Computed values

According to r²SCAN-D4//ωB97X-D3(BJ), the gas-phase dissociation As(OEt)3 → As(OEt)2 + OEt (remark: not checked against measurements; a structure keeps a stray imaginary mode) has a BDE at 0 K of 3.08 eV. According to CCSD(T)//ωB97X-D3(BJ), electron-induced dipolar dissociation (DD) of an isolated InO molecule into In⁺ and O⁻ (remark: not checked against measurements) has a thermochemical onset at 0 K of 7.65 eV. According to HSE06 on r²SCAN geometries, an In atom (bonded to 5 O; to 6 O without the defect; 2.56 Å from the defect) at an O vacancy (charge +2; the missing O was bonded to 3 In; nearest metals In at 2.3 Å, In at 2.6 Å, In at 2.6 Å, Zn at 2.9 Å and In at 2.9 Å) in amorphous mixed oxide of indium, gallium and zinc in the atomic proportions 5:1:3 (remark: such values missed their lab check, which had only other elements; a learned potential made the glass) has a ¹¹⁵In NQCC (C_Q) of 241 MHz. According to PBE0-D3(BJ), the gas-phase reaction HfCl3(NMe2) → HfCl2(NMe2) + Cl has a Hf-Cl bond distance to the departing ligand in the reactant complex of 2.333 Å, a Wiberg-Mayer bond order to the leaving group (total) of 0.98, a compliance-based force constant of the bond that breaks of 235 N/m, a net charge on the dissociating ligand in the undissociated reactant from Bader analysis of -0.65 e and an electronic dissociation energy to unrelaxed fragments of 538 kJ/mol. At the r²SCAN level, interstitial O at the (101) twin boundary in C54 TiSi2 (one solute atom per 0.80 nm², with a the shortest axis and c the longest) (remark: not checked against measurements) shows a segregation energy of the most favorable segregation site, with respect to an interstitial site in bulk TiSi$_{2}$ (negative for binding) of -0.46 eV. According to RPBE, Cl$_{2}$ over Mo(110) half covered by a (2×1) O adlayer in threefold hollows (coverage 0.89 per nm², reacted: split into 2 × Cl (on Mo), 1 Cl-Cl bond opened) (remark: not checked against measurements) has a reactive adsorption energy E$_{ads}$ vs. gas-phase adsorbate (more negative = stronger binding) of -3.93 eV. According to DD-PBE0, oxygen vacancy in low-density amorphous InGaZnO$_{4}$ (4.75 g/cm³) (168-atom sample no. 4, Fermi level at the conduction band minimum, against ½O2) (remark: a learned potential made the glass; not checked against measurements; corrected for the glass's own relaxation) has a ΔE$_{f}$(min) + ΔE$_{m}$(long-range) for charge state +2 of 5.56 eV. According to PBEsol + dilute-defect thermodynamics, Ni on Al's site in Ni2Al3 in P-3m1 (site of multiplicity 1 and symmetry -3m.) (remark: not checked against measurements) has an apparent defect formation energy at 300 °C, stoichiometric composition of 2.82 eV, an apparent activation energy of defect formation at 300 °C for a 0.2 at.% Al excess of 3.35 eV and an apparent activation energy of defect formation at 300 °C for a 0.2 at.% Ni excess of 1.95 eV. At the CCSD(T)//ωB97X-D3(BJ) level, the gas-phase electron-impact dissociative ionization e + TeO$_{2}$Cl → TeOCl⁺ + O + 2e (remark: not checked against measurements) shows a thermochemical onset at 0 K of 11.36 eV. At the PBEsol on rescaled r²SCAN geometries level, F$_\text{i}$ diffusion in cubic Ta in Im-3m, cubic (remark: not checked against measurements) shows an activation barrier for 3D migration neglecting zero-point vibrational energy of 0.43 eV and a migration energy E$_{m}$ for three-dimensional diffusion including r2SCAN ZPE of 0.42 eV. At the LDA on r²SCAN+rVV10 geometries level, a defect associate of a vacant Al site and O replacing N at the 180° (21-30) domain boundary in wurtzite-type AlN (an IDB* with a kink every 2½ cells, whose step moves those kinks, charge -2, defect at (0.333, 0.667, 0) and (-0.333, 0.333, 0) of the non-polar parent's cell, one defect per 82 Å² of wall) (remark: not checked against measurements; uncorrected for its images' field, which can attract the wall) shows an E$_{b}$ to the domain wall (positive if attractive) of 0.589 eV and an abs(ΔE) between the two domains of 0.000 eV. According to HSE06 on r²SCAN+rVV10 geometries, zinc blende Al$_{0.67}$Sc$_{0.33}$N co-doped with 2.08% Ca and 2.08% Hf on the cation sites (stress-free, one quasi-random Al30Sc16HfCaN48 cell) (remark: not checked against measurements) has a VBM relative to wurtzite, aligned at the anions of 0.33 eV and a LUMO level relative to the wurtzite phase's LUMO, aligned at the anions of -0.84 eV. At the r²SCAN level, the V_N–O complex in hexagonal TaN (tantalum nitride) in P-62m, hexagonal (O next to 5 Ta, including the vacancy's formation, O taken from H2O with release of H2, removed N referred to the pure element) (remark: not checked against measurements) shows a heat of solution without zero-point correction of 1.86 eV and a heat of solution with zero-point correction of 1.65 eV. According to HSE06 on r²SCAN+rVV10 geometries, the tetragonal P42/nmc phase of ZrO$_{2}$ with 6.25% of the O sublattice left vacant without charge compensation (stress-free, Zr32O60 cell) (remark: not checked against measurements) has an offset of the highest occupied level from that of the polar Pca2_1 phase, aligned at the anions of 0.73 eV and a conduction band minimum relative to that of the polar Pca21 phase (aligned at the anions) of 0.25 eV. According to r²SCAN, Mg on Al's site in a stack of amorphous Al$_{2}$O$_{3}$ between Mo(110) electrodes with 6.2 more O per nm² (2.5 Å from the electrode's outer plane at interface 1, at a site bonded to 5 O, 8.9×10¹³ per cm²) (remark: one site in one model) has an electrons donated by the defect to the electrode (Bader) of -0.38, a length of the shortest bond formed by the Mg atom, with O of 1.93 Å and a Q$_{Bader}$(Mg) of 1.75 e. At the RPBE at r²SCAN's lattice level, a B$_\text{Si}$-Cu$_\text{i}$ pair in α-quartz SiO$_{2}$ (charge 0, C1 symmetry, local vibrational mode: the 2nd highest of 4, in a phonon gap) (remark: its lab check passed, but had no case like this) shows a harmonic wavenumber ν̃ of 927 1/cm. At the r²SCAN level, oxygen-vacancy–hydrogen complex near the interface of an amorphous Al$_{2}$O$_{3}$ film on amorphous In$_{3}$GaZn$_{2}$O$_{8}$ (2.6 Å into the amorphous In3GaZn2O8 from interface 1) (remark: one site in one model; shallow levels aren't counted; the passivant doesn't stay bonded at the defect; includes a wider rearrangement of the stack; its depth differs with its charge) shows a stable charge q between the valence and conduction band edges of a-In$_{3}$GaZn$_{2}$O$_{8}$ of 3 e. According to LC-ωPBE-D3(BJ)/SMD//B3LYP-D4, Si-O bond breaking by liquid water in a cluster model of HSQ (SiH$_{2}$(OH)-OSiH$_{3}$) (3 further explicit waters, in pure water, associative path) (remark: this method missed its lab check; in ωB97M-V/SMD it lies below a neighboring minimum, so is no barrier from that side) has a free energy of TS1 with respect to the isolated reactants at 25 °C (Si–O formation with 2 H transfers) of 75.4 kJ/mol and a ΔG(separated reactants → TS2) for Si–O bond cleavage with transfer of hydrogen at 25 °C of 77.1 kJ/mol. According to one-shot HSE06 on r²SCAN+rVV10 orbitals and geometries, an antipolar o-Hf$_{0.5}$Zr$_{0.5}$O$_{2}$ (100) film (Pbca, freestanding, 6 cation layers thick) (indexed on a 10.0 × 5.2 × 5.1 Å cell, Hf and Zr in alternate planes, with 2 × (O replaced by NH) on each face per 27 Å² cell) (remark: not checked against measurements; sensitive to the arrangement of H; the k-mesh can miss a band edge) has an ionization energy averaged over both surfaces of 6.26 eV, a mean electron affinity of the two faces of 1.55 eV and a calculated band-gap energy (counting any surface states) of 4.71 eV. According to ωB97X-D3(BJ), gaseous Ni(iPr-amd)⁻ (singlet, rearranged, anion of: (N,N'-diisopropylacetamidinato)nickel) (remark: lacks the spin-orbit correction) has a Hirshfeld charge of the nickel atom of -0.34 e. According to LC-ωPBE-D3(BJ)/SMD//B3LYP-D4, the aqueous-phase oxidation of GeH$_{2}$(SiH$_{3}$)-SiH$_{3}$ (a cluster representing SiGe) at the Ge-Si bond by the ClO⁻ ion (3 further explicit waters, etchant at 1 mol/L, an alternative to the lowest path found, multistep oxidation) (remark: this method missed its lab check; ωB97M-V's barriers for Ge and SiGe are far above those from measured etch rates) has a ΔG‡ at 25 °C (maximum rise in G from the reactants or any prior minimum) of 81.7 kJ/mol. According to optB88-vdW//r²SCAN+rVV10, tricarbonyl(2,3-dimethylbutadiene)ruthenium adsorbed on a full inhibitor layer of pyridine (bound by pyridine → C5H4N* + ½ H2; 4.5 per nm²), less one molecule per cell, on pristine TiN(100) (1.78 nm² cell) (remark: not checked against measurements; its electronic state is in doubt) has an adsorption energy of the intact molecule, negative when bound of -0.63 eV. According to GGA-PBEsol, ZnO (wurtzite), Be content 41.7% of cation sites (stress-free, one quasi-random Zn28Be20O48 cell) (remark: not checked against measurements) has an ε$_{⊥}$(0) relative to c at fixed strain of 9.31 and a c-axis static dielectric constant, strain-clamped of 9.85. At the r²SCAN+rVV10 level, a freestanding (110)-oriented monoclinic HfO$_{2}$ (P21/c) thin film with a thickness of 8 cation layers (at +3% biaxial strain, bare) (remark: not checked against measurements) shows a surface energy per unit area (mean of both faces, relative to the equally strained crystal) of 1.79 J m-2, an E − E$_{bulk}$(monoclinic P21/c, unstrained) of 628.8 meV per cation, a bulk energy change from the unstrained monoclinic (P21/c) phase to the parent crystal at the slab's strain of 68.6 meV per cation and an unsigned vacuum potential jump ΔV$_{vac}$ between opposite faces of 0.00 eV.